* hydroxylated α-Al2O3(0001) slab carrying 15.3 bridging OH groups per square nanometer of surface, C atom (in C2H6Al; bonded to 3 H and Al; C-Al 1.99 Å) of the adsorbed product of the step O-SiMe3* + Al2Me6 → O-Al2Me5* + SiMe4 (earlier: SiMe3(NMe2) binds at O-H and loses NMe2 as HNMe2), adsorbed at an areal density of 0.73/nm²: PBEsol ΔSCF on r²SCAN+rVV10 geometries (remark: not checked against measurements; the product may have lower forms) core-level C 1s binding-energy shift (relative to C bonded to 3 H and Al in gaseous Al2Me6) -1.53 eV
* monoclinic HfO2(-111) hydroxylated to 2.3 bridged and 2.3 terminal OH groups/nm², C atom (in CH3O3S; bonded to 3 H and S) of the adsorbed product of the step OH* + MeSO3H → O3SMe* + H2O, adsorbed at an areal density of 0.76/nm²: r²SCAN ΔSCF on r²SCAN+rVV10 geometries (remark: not checked against measurements; the product may have lower forms) ΔBE(C 1s) vs. C bonded to 3 H and S in CH3SO3H(g) -0.84 eV, initial-state part of the C 1s shift (relative to C bonded to 3 H and S in gaseous MeSO3H) 0.20 eV, final-state (screening) part of the C 1s shift (relative to C bonded to 3 H and S in gaseous MeSO3H) -1.04 eV
* bare W(110), C atom (bonded to O, and to 4 W of the surface) of intact adsorbed CO, coverage 0.88 per nm²: r²SCAN ΔSCF on r²SCAN+rVV10 geometries (remark: not checked against measurements) C 1s CLS vs. O-bonded C in gas-phase CO (WF of the adsorbate-free surface added) -6.74 eV, initial-state part of BE(C 1s) + Φ(adsorbate-free surface) − BE(1s of O-bonded C in CO gas) 0.01 eV, final-state term of ΔBE(C 1s) vs. C bonded to O in gas-phase CO, after adding the work function Φ of the adsorbate-free surface -6.75 eV
* amorphous SiO2 with 4.1 F per nm², C atom (in CH3; bonded to 3 H, and to Si of the surface) of reacted AlMe3 (split into C2H6Al (on F and O) and CH3 (on Si)), coverage 0.69 per nm²: r²SCAN ΔSCF on r²SCAN+rVV10 geometries (remark: not checked against measurements; one small patch, and a learned potential made the glass; the surface is metastable, as it has a lower form; other products may be lower) C 1s core-level shift (CLS) referenced to C coordinated by 3 H and Al in the free AlMe3 molecule 1.02 eV, initial-state shift ΔE_init(C 1s) relative to C bonded to 3 H and Al in a free AlMe3 molecule 1.47 eV, final-state (screening) part of the C 1s shift (relative to C bonded to 3 H and Al in gaseous AlMe3) -0.45 eV
* C (Fd-3m), Se on C's site, charge 0, atom: C with 3 C at 1.47 to 1.55 Å and 1 Se at 1.83 Å, 1.8 Å from the defect: HSE06 ΔSCF on r²SCAN geometries (remark: such values missed their lab check) C 1s core-level shift relative to the perfect crystal -1.83 eV
* clean (0001) surface of ruthenium, C atom (in C4H10AlO; bonded to 3 H and Al) of reacted AlMe2(OiPr) (split into C4H10AlO (on Ru) and CH3 (on Ru)), adsorbed at an areal density of 0.99/nm²: RPBE ΔSCF on r²SCAN+rVV10 geometries (remark: not checked against measurements; other products may be lower) C 1s binding energy shift relative to C bonded to 3 H and Al in gas-phase dimethylaluminum isopropoxide, after adding the work function of the adsorbate-free surface -1.32 eV
* Mo(110)-(2×1) with 0.5 ML of O in threefold hollow sites, C atom (bonded to 3 H and C) of intact adsorbed BuSH, adsorbed at an areal density of 0.89/nm²: RPBE ΔSCF on r²SCAN+rVV10 geometries (remark: not checked against measurements; at best metastable, as a reacted form is lower; the hole is probably overscreened in this small cell) core-level C 1s binding-energy shift (relative to C bonded to 3 H and C in gaseous BuSH, after adding the adsorbate-free surface's work function) -1.03 eV
* Ge(100)-p(2×2) (clean, buckled dimers), C atom (in C2H6N; bonded to 3 H and N; one of 2 alike) of the adsorbed product of the step SiMe3(NMe2) → SiMe3* + NMe2*, adsorbed at an areal density of 0.78/nm²: HSE06 ΔSCF on r²SCAN+rVV10 geometries (remark: not checked against measurements; the product may have lower forms) shift in carbon 1s binding energy from its value for C bonded to 3 H and one N in N,N-dimethyltrimethylsilylamine vapour -1.39 eV